Hf2AuAl3 (R-3m) / DFT (r2SCAN) / calculated density: 10.19 g/cc / energy relative to competing phases: -22 meV atom⁻¹ / E_coh: 5.08 eV atom⁻¹ / DOS at the Fermi level: 0.44 per eV per atom
AgCuZnSnSe4 (I-4) / DFT (r2SCAN) / calculated density: 5.65 g/cc / energy relative to competing phases: 13 meV atom⁻¹ / E_coh: 3.15 eV atom⁻¹
Ta9Nb18CoB36 (Imm2), no spin / DFT (r2SCAN) / calculated density: 9.27 g/cc / E_coh: 7.20 eV atom⁻¹ / DOS at the Fermi level: 0.284 per eV per atom
YO (Fm-3m), no spin / r²SCAN+rVV10 / calculated density: 6.37 g/cc / E_coh: 6.67 eV atom⁻¹ / DOS at the Fermi level: 0.384 per eV per atom
Cu2AlBS4 (I-4) / DFT (r2SCAN) / calculated density: 3.77 g/cc / energy relative to competing phases: 12 meV atom⁻¹ / E_coh: 4.37 eV atom⁻¹
Gd3CdAlS7 (P63) / DFT (r2SCAN) / calculated density: 5.32 g/cc / energy relative to competing phases: 46 meV atom⁻¹ / E_coh: 4.96 eV atom⁻¹
NdPdCd (P-62m) / DFT (r2SCAN) / calculated density: 8.78 g/cc / energy relative to competing phases: -15 meV atom⁻¹ / DOS at the Fermi level: 0.69 per eV per atom
beta-Tl2TeO3 / r²SCAN+rVV10 / calculated density: 8.22 g/cc / energy relative to competing phases: -18 meV atom⁻¹ / E_coh: 3.65 eV atom⁻¹
BaPt4GaGe (Cmmm) / r²SCAN+rVV10 / calculated density: 13.84 g/cc / energy relative to competing phases: 87 meV atom⁻¹ / E_coh: 5.51 eV atom⁻¹ / DOS at the Fermi level: 0.30 per eV per atom
LuFe7(PO4)8 (P1) / r²SCAN+U / calculated density: 2.90 g/cc
Ga4As3N (P-43m) / DFT (r2SCAN) / calculated density: 5.54 g/cc / energy relative to competing phases: 221 meV atom⁻¹ / E_coh: 3.38 eV atom⁻¹ / DOS at the Fermi level: 0.05 per eV per atom
cubic TaC / DFT (r2SCAN) / calculated density: 14.43 g/cc / energy relative to competing phases: -30 meV atom⁻¹ / E_coh: 8.47 eV atom⁻¹ / DOS at the Fermi level: 0.30 per eV per atom [measured: density 14.4 g/cm³ (face-centred cubic, theoretical density), cohesive energy 391 kcal/mol]
Ga7AlAs8 (F-43m) / r²SCAN+rVV10 / calculated density: 5.13 g/cc / energy relative to competing phases: 2 meV atom⁻¹ / E_coh: 3.55 eV atom⁻¹
SmOI (P4/nmm) / HSE06+D3 / calculated density: 6.94 g/cc / energy relative to competing phases: -192 meV atom⁻¹
W2B3 (Imm2) / DFT (r2SCAN) / calculated density: 13.71 g/cc / energy relative to competing phases: 74 meV atom⁻¹ / E_coh: 7.19 eV atom⁻¹ / DOS at the Fermi level: 0.25 per eV per atom
Y4OsTe (Pnma) / r²SCAN+rVV10 / calculated density: 7.05 g/cc / energy relative to competing phases: 4 meV atom⁻¹ / E_coh: 5.42 eV atom⁻¹ / DOS at the Fermi level: 0.72 per eV per atom
FeSb2 (Pnnm) / DFT (r2SCAN) / calculated density: 7.84 g/cc / energy relative to competing phases: 74 meV atom⁻¹ / E_coh: 3.18 eV atom⁻¹ / DOS at the Fermi level: 0.29 per eV per atom [measured: density 8.27 g/cm³ (seinajokite, marcasite type)]
KZr4Te8 (R-3m) / r²SCAN+rVV10 / calculated density: 5.00 g/cc / energy relative to competing phases: 10 meV atom⁻¹ / E_coh: 4.55 eV atom⁻¹ / DOS at the Fermi level: 0.40 per eV per atom
Au2Ge (Pbcn) / DFT (r2SCAN) / calculated density: 13.67 g/cc / energy relative to competing phases: 129 meV atom⁻¹ / E_coh: 3.45 eV atom⁻¹ / DOS at the Fermi level: 0.33 per eV per atom
Mg2NbN3 (C2/c) / DFT (r2SCAN) / calculated density: 4.88 g/cc / energy relative to competing phases: 17 meV atom⁻¹ / E_coh: 5.26 eV atom⁻¹
Mg15MoSi16O48 (Cm) / DFT (r2SCAN) / calculated density: 4.10 g/cc / E_coh: 5.77 eV atom⁻¹
La2MgNi2 (P4/mbm) / DFT (r2SCAN) / calculated density: 6.15 g/cc / energy relative to competing phases: -6 meV atom⁻¹ / E_coh: 4.02 eV atom⁻¹ / DOS at the Fermi level: 0.71 per eV per atom
Sc4AsS3 (I4/mmm) / r²SCAN+rVV10 / calculated density: 3.99 g/cc / energy relative to competing phases: 9 meV atom⁻¹ / E_coh: 5.67 eV atom⁻¹ / DOS at the Fermi level: 0.44 per eV per atom
Ag2CdIn2Sn (Fmm2) / r²SCAN+rVV10 / calculated density: 8.60 g/cc / energy relative to competing phases: 48 meV atom⁻¹ / E_coh: 2.74 eV atom⁻¹ / DOS at the Fermi level: 0.38 per eV per atom
Zn2TiO4 (I-42d) / DFT (r2SCAN) / calculated density: 4.60 g/cc / energy relative to competing phases: 53 meV atom⁻¹ / E_coh: 5.03 eV atom⁻¹ [measured: Zn2TiO4 (spinel, Fd-3m): density 5.32 g/cm³ (X-ray density)]
DyS (P63/mmc) / DFT (r2SCAN) / calculated density: 7.69 g/cc / energy relative to competing phases: 14 meV atom⁻¹ / DOS at the Fermi level: 0.34 per eV per atom
HfZr2Mn8Al (P3m1) / DFT (r2SCAN) / calculated density: 7.32 g/cc / energy relative to competing phases: 45 meV atom⁻¹ / E_coh: 4.09 eV atom⁻¹ / DOS at the Fermi level: 0.65 per eV per atom
Cs16LiAg7Nd8Br48 (Fm-3m) / HSEsol / calculated density: 4.55 g/cc / energy relative to competing phases: 18 meV atom⁻¹
Sr24Ca7ZnO32 (R3m) / PBE0 / calculated density: 4.68 g/cc / energy relative to competing phases: 44 meV atom⁻¹
LuScSi (I4/mmm) / DFT (r2SCAN) / calculated density: 6.31 g/cc / energy relative to competing phases: 20 meV atom⁻¹ / E_coh: 5.01 eV atom⁻¹ / DOS at the Fermi level: 0.62 per eV per atom
Ca3Ni3Ga8 (Immm) / DFT (r2SCAN) / calculated density: 5.79 g/cc / energy relative to competing phases: 65 meV atom⁻¹ / E_coh: 3.54 eV atom⁻¹ / DOS at the Fermi level: 0.36 per eV per atom
CaW15Rh48 (Fmm2) / DFT (PBEsol) / calculated density: 14.41 g/cc / energy relative to competing phases: 8 meV atom⁻¹ / DOS at the Fermi level: 0.71 per eV per atom